Within DFT (r2SCAN), Sr$_3$BiP (#221) is found to have a r2SCAN band gap without spin-orbit coupling of 0.43 eV. Within r²SCAN+rVV10, CoCrTe$_2$ (#14) is found to have a calculated VBM–CBM gap of 0.00 eV. Hg$_3$AsSe$_4$I (#186) was studied in r²SCAN + SOC, where its magnitude of the valence-band spin splitting equals 0.00 meV and its conduction-band spin splitting equals 3 meV. CsCu2F7 (C2/c) was studied in DFT (r2SCAN), where its energy above hull (E$_{hull}$) equals 66 meV/atom, its cohesive energy (E$_{coh}$) equals 3.38 eV/atom and its crystal density equals 4.23 g/cm3. Within DFT (r2SCAN), La$_2$Pd$_4$Sn$_3$Bi (#115) is found to have a R at λ = 450 nm of 36 %, a R at λ = 550 nm of 51 %, a R at λ = 633 nm of 55 % and a R at λ = 650 nm of 55 %. Hf$_3$Co$_2$Rh (#123) was studied in DFT (r2SCAN), where its net magnetization equals 0.30 T and its electron spin polarisation at ε$_F$ equals 41 %. NH4Cu(HSeO3)2Cl (Pnma) was studied in DFT (r2SCAN), where its m$_h$* along b equals 1.2 m₀, its hole eff. mass (a direction) equals 11 m₀ and its hole effective mass along [001] equals 16 m₀. La5MgRe3O16 (P-1) was studied in DFT (r2SCAN), where its average La Bader charge equals 2.20 e, its average Mg Bader charge equals 1.76 e, its average Re Bader charge equals 2.44 e and its average O Bader charge equals -1.25 e. Sc2Pd2Bi (P4/mbm) was studied in DFT (r2SCAN), where its calculated VBM–CBM gap equals 0.00 eV. NbFe$_2$Ru (#216) was studied in DFT (r2SCAN), where its average Bader volume per Nb atom equals 13.0 Å³, its average Bader volume per Fe atom equals 12.3 Å³ and its average Bader volume per Ru atom equals 17.8 Å³. cubic Laves phase PrPt$_2$ was studied in DFT (r2SCAN), where its intraband plasma frequency equals 3.35 eV, its Fermi velocity v$_F$ (rms) equals 5.69 ×10⁵ m/s and its bulk resistivity × electron mean free path equals 25.4 ×10⁻¹⁶ Ω m². Within DFT (r2SCAN), U2Rh3Si5 (Ibam) is found to have a net spin moment of 0.00 μ_B/atom.